Calculated properties

Formula & Space group & Case & lab value & Theory & Remark & Result \\
\hline
cubic purple plague (AuAl₂) & Fm3̄m & unsupported 1.7-nm-thick nanosheet with (110) faces, made, number of atomic layers N = 8 & - & PBEsol + non-self-consistent spin-orbit coupling on rescaled r²SCAN geometries & - & density of states at the Fermi level 0.356 states/(eV atom) \\
cubic boron nitride (BN) & F4̄3m & silicon at the boron position adjacent to oxygen at the nitrogen position (SiB–ON), charge +1, spin 1/2, about Cs symmetry, nucleus: B with 4 N at 1.56 to 1.58 Å, 2.44 Å from the atom with the most spin & - & DFT-HSE06 & this charge is never the stable one; in a test radical the isotropic part was over 25% off the all-electron value & isotropic component of the boron-11 hyperfine interaction 4.93 MHz; axial part b of the boron-11 hyperfine tensor (where A∥ = a + 2b) 0.52 MHz \\
gas-phase dissociative electron attachment e⁻ + CoCp(CO)(NCMe) → Co(CO)(NCMe)⁻ (rearranged) + Cp & - & NCMe: acetonitrile & - & PBE0-D3(BJ)//ωB97X-D3(BJ) & not checked against measurements; the double hybrid and the other functionals disagree; a ground state's spin is unsure & thermochemical threshold Eth(0 K) 2.02 eV \\
tungsten (W) & Im3̄m & ordered alloy formed by replacing 1 out of every 16 W atoms with Li, charge-neutral W₁₅Li cell with Pm-3m symmetry, uniaxial tensile loading along [100], all other stress components relaxed to zero & - & DFT-r2SCAN & - & [010] lateral strain at a longitudinal tensile strain of 15% -4.5 %; [010] lateral strain at a longitudinal tensile strain of 17.5% -5.5 % \\
clean Si(001)-2×1 & - & band of the Ge-H stretch of GeH bonded to three Si (one mode per cell) at the reacting site after the step H2O(g) → OH* + H* (at neighbouring atoms of two dimers in one row (bare Ge and bare Ge)), 2.4 nm² cell & - & DFT-PBEsol & the product may have lower forms & mean length of the bonds involved in the stretch 1.541 Å \\
hexagonal vanadium nitride (VN) & P6̄m2 & gallium diffusion via vacancies, substituting for N, as a complex with a vacant N site & - & DFT-r2SCAN & a structure wasn't relaxed in its final electronic state & q_Bader(Ga) at the transition state -0.54 e; magnetic moment of Ga at the transition state 0 μB; transition-state relaxation volume 15.3 Å^3; d_min(Ga-V) at the TS 2.18 Å; d_min(Ga-N) at the TS 2.68 Å \\
amorphous Ga-Zn mixed oxide with a molar Ga-to-Zn ratio of 1:2 & - & O atom (bonded to 1 Ga and 2 Zn; 2.83 Å from the defect) at an O vacancy (charge 0; the missing O was bonded to 2 Ga and 1 Zn; nearest metals Zn at 1.5 Å, Ga at 1.9 Å, Ga at 2.4 Å, Ga at 2.9 Å and Zn at 3.2 Å) & - & DFT-r2SCAN & not checked against measurements; a learned potential made the glass; includes a lasting rearrangement of the glass; with the core hole its sign may differ & initial-state ΔBE(O 1s) vs. the O mean in the defect-free film -0.34 eV; O 1s binding energy shift without final-state effects, relative to the same atom in the absence of the defect -0.16 eV \\
GeSe₂ in the amorphous state & - & one CO2 molecule, static geometry at the minimum-energy site of one simulation cell, centre 3.15 Å from the closest atom of the guest-free glass, closest contact C···Se = 3.34 Å & - & r²SCAN+rVV10 & a learned potential made the glass & harmonic vibrational frequency of the guest's highest mode with the glass atoms frozen 2390 cm-1; 2nd highest harmonic frequency from the guest-only partial Hessian 1350 cm-1; ω_harm of the guest (3rd highest mode, fixed host) 620 cm-1; harmonic wavenumber ν̃ of the 4th highest guest mode in a rigid glass matrix 610 cm-1; harmonic wavenumber ν̃ of the 5th highest guest mode in a rigid glass matrix 110 cm-1; harmonic wavenumber ν̃ of the 6th highest guest mode in a rigid glass matrix 90 cm-1 \\
removal of one neutral PF₃ fragment from the free Cr(CO)₅(PF₃)⁻ ion to leave Cr(CO)₅⁻ & - & - & - & ωB97M-V//ωB97X-D3(BJ) & not checked against measurements & D(0 K) 0.24 eV \\
HfZrO4 & Pc & Sc on Hf's site next to a vacancy of O, on the O site with 2 Hf + 1 Zr neighbours at a mean 2.11 Å, net spin 1 μB at charge +2 and 0 μB at charge +1 & - & HISS & such values missed their lab check & FWHM at 0 K of the luminescence from electron capture by a centre of charge +2 0.59 eV \\
gas-phase dissociative ionization e⁻ + Ni(OH)(iPr-amd) → Ni(OH) + iPr-amd⁺ (rearranged) + 2 e⁻ & - & iPr-amd: N,N'-diisopropylacetamidinato & - & B2GP-PLYP-D3(BJ)//ωB97X-D3(BJ) & not checked against measurements; spin-contaminated; an electronic state is unsure & thermochemical threshold Eth(0 K) 9.69 eV \\
hydroxylated (1̄11) face of monoclinic-phase HfO₂ bearing 2.3 terminal and 2.3 bridging OH groups per square nanometer & - & surface Hf atom (bonded to 6 O, and to N of the adsorbate; 1.8 Å below the adsorbate-free surface's top heavy atom; one of 2 alike) beside the adsorbed product of the step O-Zr(NMe2)3* + H2O → O-Zr(NMe2)2(OH)* + HNMe2 (earlier: Zr(NMe2)4 binds at O-H and loses NMe2 as HNMe2), areal coverage of 0.76 per square nanometer & - & r²SCAN+rVV10 & the product may have lower forms & shortest Hf–O bond length 2.08 Å; d_max(Hf–O) 2.28 Å; d(Hf–N_ads) 2.37 Å \\
gallium arsenide (GaAs) & - & oxygen at the arsenic position (OAs), total magnetic moment 0 μB for q = +1 and 1 μB for q = 0 & GaAs (F-43m): defect level below the conduction band = 1.2 eV (for O, deep donor, one of two further levels), defect level below the conduction band = 0.17 eV (for O, donor) & DFT-HSE06 & one charge is never the lowest (negative U) & (+/0) thermodynamic transition level above the valence band edge 1.04 eV; (+/0) thermodynamic transition level below the conduction band edge 0.31 eV \\
overall Pt(s) deposition reaction from Pt(CH₃)₂(CO)₂(g) and O₂(g), releasing 4 CO(g) and 3 H₂(g) & - & - & - & RPBE//rev-vdW-DF2 & this method missed its lab check, putting depositions too far uphill & reaction energy (electronic) 0.02 eV; reaction free energy at 200 °C with each gas at 1 bar -3.71 eV; reaction free energy at 300 °C with each gas at 1 bar -4.34 eV; reaction free energy at 400 °C with each gas at 1 bar -4.97 eV \\
H_O (one H on an O site) in amorphous In-Ga-Zn oxide with In:Ga:Zn = 3:1:1 & - & 21 electron-trapping sites sampled, Fermi level at the CBM & - & DD-PBE0 & a learned potential made the glass; not checked against measurements & percentage of sites favoring the +1 charge state energetically 100 % \\
reaction Co(tmeda)Cl2* → Co(CH3N(CH2)CH2CH2N(CH3)CH3)Cl2* + H* on Co/Si-terminated CoSi(100) precovered with 2.6 N(CH3)2 per nm² & - & 1.56 nm² cell, tmeda: tetramethylethylenediamine & - & harmonic transition-state theory on RPBE//rev-vdW-DF2 & the barrier may be far too high, as the path may not begin at the reactant's lowest pose; any barrier to entering the layer is left out; may be too fast, as any rise to the separated fragments isn't counted & decadic logarithm of the reactive sticking coefficient at 300 °C in the absence of blocking by the layer -33.8 \\
amorphous In-Ga-Zn oxide (In:Ga:Zn = 4:1:1) & - & O atom (of a hydroxyl; neighbours In at 2.21 Å (which has 6 O), In at 2.25 Å (6 O), In at 2.30 Å (6 O); H at 1.018 Å; 1.02 Å from the defect) at interstitial H (charge +1; as a hydroxyl; nearest metals In at 2.5 Å, In at 2.6 Å, In at 2.6 Å, In at 2.7 Å and Ga at 2.8 Å) & - & DFT-r2SCAN & such values missed their lab check; a learned potential made the glass & ¹⁷O quadrupolar coupling constant C_Q -3.57 MHz; asymmetry parameter of the nuclear quadrupole interaction 0.70 \\
one-electron reduction of aqueous [WOF₂(OH)(H₂O)₂] to [WF₂(OH)₃(H₂O)]⁻ & - & - & - & ωB97M-V/SMD//B3LYP-D4 with no outer waters and a literature proton hydration energy & this method missed its lab check; the method's mean absolute error on like measurements is 0.49 V & E° vs SHE -0.95 V \\
AbbA BcA stacking of ZrSSe (Se-Zr-S, bottom to top) on GaSe & - & stacking notation starts at the bottom, capitals mark anions, common in-plane lattice imposed on the layers & - & rev-vdW-DF2 & not checked against measurements & electrostatic potential offset between vacuum plateaus (top minus bottom) -63.0 mV; interlayer shear mode frequency in the rigid-layer approximation 15.9 cm-1; wavenumber of the rigid-layer breathing mode 31.0 cm-1 \\
dissociation of cyclic CH(SiI₂)CHCHCHCH* into (Cp)* + SiI₂* on Co/Si-terminated CoSi₂(110) & - & - & - & RPBE//rev-vdW-DF2 & not checked against measurements; an adsorbate has partly split & reaction energy at infinite separation of the adsorbed species -0.15 eV \\
alpha-quartz silica & - & tin at the silicon position adjacent to sulfur at the oxygen position (SnSi–SO), total magnetic moment 0 μB for q = 0 and 1 μB for q = -1 & - & DD-r²SCAN & one vibration describes it poorly; other motions may carry the capture; such barriers missed their lab check, and real ones can be far lower & nonradiative electron capture barrier in the Marcus approximation, charge state 0 before capture 0.05 eV \\
hexagonal vanadium disilicide (VSi₂) & P6₂22 & Brᵢ diffusion, ground state Br_Si with the Si atom pushed out, fast direction lying in (001), p(HBr) = p(H₂) = 1 bar, infinite dilution, compound formation suppressed & - & PBEsol + harmonic transition-state theory on rescaled r²SCAN geometries and vibrations & not checked against measurements; the lowest interstitial has a host atom off its site, which may take a high barrier to reach; in the undisturbed crystal it would dissolve less, bind to vacancies much more strongly and perhaps move faster; the small cell strains the saddle, raising its energy & log₁₀ of the permeability Φ (atoms m⁻¹ s⁻¹) at 100 °C -113.8; log₁₀ of the permeability Φ (atoms m⁻¹ s⁻¹) at 400 °C -56.0; log₁₀ of the permeability Φ (atoms m⁻¹ s⁻¹) at 800 °C -29.1 \\
amorphous InGaZnO_x (In/Ga/Zn molar ratio 3/2/1) & - & O atom (neighbours In at 2.03 Å (which has 4 O), Ga at 2.12 Å (4 O), In at 2.15 Å (6 O), In at 2.28 Å (5 O); 2.33 Å from the defect) at an O vacancy holding one H (charge +1; as H on metal; the missing O was bonded to 1 In, 1 Ga and 1 Zn; nearest metals Ga at 1.8 Å, Zn at 1.9 Å, In at 2.3 Å, Ga at 3.2 Å and Ga at 3.5 Å) & - & r²SCAN ΔSCF & not checked against measurements; a learned potential made the glass; without the cell's charged background, about 0.2 eV higher per unit of positive charge & oxygen 1s core-level binding energy minus its mean value in the film without defects 0.60 eV \\
otherwise clean GaAs(110) surface & - & reaction H* + H* → H2(g) (recombinative desorption) at two bonded surface atoms (Ga-H and Bi-H), A = 1.35 nm² per surface cell & - & transition-state theory on HSE06-D3(BJ)//r²SCAN+rVV10 & r2SCAN+rVV10 missed its lab check on barriers & log k (base 10, s⁻¹), 400 °C 7.5; log k (base 10, s⁻¹), 550 °C 8.5; log k (base 10, s⁻¹), 700 °C 9.2 \\
4H-silicon carbide & - & silicon antisite on the carbon site adjacent to scandium at the silicon position (SiC–ScSi), 4H polytype, charge +3, on the Si site with 4 C at 1.88 to 1.89 Å and the C site with 4 Si at 1.89 Å, atom: Sc with 6 Si at 2.30 to 2.82 Å and 4 C at 2.36 to 2.69 Å, part of the defect & - & r²SCAN ΔSCF & such values missed their lab check, which had only other elements; less sure, as charge may have moved towards the hole & Sc 2p core-level shift with respect to Sc_Si in the -1 charge state 1.85 eV; final-state contribution to the Sc 2p core-level shift relative to Sc on the Si site in charge state -1 -0.50 eV \\
tetragonal ordered Ge₀.₂₅Si₀.₇₅ & P4̄m2 & interstitial silver atom (Agᵢ), alloy with ordered site occupancies & - & DD-RSH-CAM & a lower state may be missing; a less sure level; may be too deep; less sure for a partly filled d or f shell; this method missed its lab check & (+/0) thermodynamic transition level below the conduction band edge 0.03 eV \\
amorphous InGaZnO₄ bearing 6.9 OH groups per square nanometer & - & W atom (in F4W; bonded to 4 F, and to 2 O of the surface) of the adsorbed product of the step O-H* + O-WF5* → (O)2WF4* + HF (earlier: WF6 binds at O-H and loses F as HF), areal coverage of 0.86 per square nanometer & - & r²SCAN on r²SCAN+rVV10 geometries & one small patch, and a learned potential made the glass; the surface is metastable, as it has a lower form; the product may have lower forms; less sure, as electrons probably drifted into a level that the hole pulls down & Bader charge on W in the core-hole state, including the charge of the hole 3.10 e; adsorbate's uptake of Bader electrons in response to core ionisation (overstates the charge transfer) 0.70 \\
amorphous InGaZnO_x (In/Ga/Zn molar ratio 2/1/3) & - & O atom (bonded to 2 In and 2 Zn; 3.09 Å from the defect) at interstitial H (charge -1; as H on metal; nearest metals Zn at 1.5 Å, Zn at 1.8 Å, Zn at 1.9 Å, Zn at 2.9 Å and Zn at 3.4 Å) & - & DFT-r2SCAN & such values missed their lab check; a learned potential made the glass; usually not the lowest form at this charge; includes a lasting rearrangement of the glass & ¹⁷O quadrupolar coupling constant C_Q -1.37 MHz; asymmetry parameter of the nuclear quadrupole interaction 0.37 \\
hydroxylated rutile SnO2(110), with 4.7 terminal OH and 4.7 bridging OH per nm² & - & ordered monolayer of the aminosilane C8H21NSi (O-H* + R-SiMe2(NMe2) → O-SiMe2R* + HNMe2, R = butyl), 3.11 molecules per nm², 2 per cell & - & rev-vdW-DF2 & this kind of calculation missed its lab check; sensitive to the slab's thickness; such tilts were far too large & average chain tilt angle with respect to the surface normal 21 degrees \\
amorphous In-Zn mixed oxide with a molar In-to-Zn ratio of 1:1 & - & Zn atom (bonded to 3 O; to 4 O without the defect; 2.53 Å from the defect) at interstitial H (charge -1; as a hydroxyl; nearest metals Zn at 2.5 Å, In at 2.6 Å, In at 2.8 Å, Zn at 2.8 Å and In at 3.5 Å) & - & HSE06 on r²SCAN geometries & such values missed their lab check; a learned potential made the glass; it may ionize in a larger cell; metals trap two of the electrons, and in HSE06 such forms are almost never as stable as charge +1; includes a lasting rearrangement of the glass & C_Q(⁶⁷Zn) 49.3 MHz \\
amorphous Ga-Zn oxide (Ga:Zn = 2:1) & - & O atom (neighbours Ga at 1.86 Å (which has 4 O), Ga at 1.89 Å (4 O), Ga at 1.95 Å (3 O); 3.18 Å from the defect) at an O vacancy (charge 0; the missing O was bonded to 2 Ga and 1 Zn; nearest metals Zn at 1.6 Å, Ga at 1.7 Å, Ga at 2.4 Å, Ga at 3.1 Å and Ga at 3.2 Å) & - & r²SCAN ΔSCF & not checked against measurements; a learned potential made the glass & oxygen 1s core-level binding energy minus its mean value in the film without defects 0.09 eV \\
clean GaN(101̄0) surface & - & B atom (bonded to 3 F, and to N of the surface) of intact adsorbed BF3, areal coverage of 1.01 per square nanometer & - & r²SCAN on r²SCAN+rVV10 geometries & partly dissociated, with a bond stretched by over 18% & Bader effective charge of boron in the ground state 2.42 e; Bader charge on B in the core-hole state, including the charge of the hole 2.03 e; adsorbate's uptake of Bader electrons in response to core ionisation (overstates the charge transfer) 0.72 \\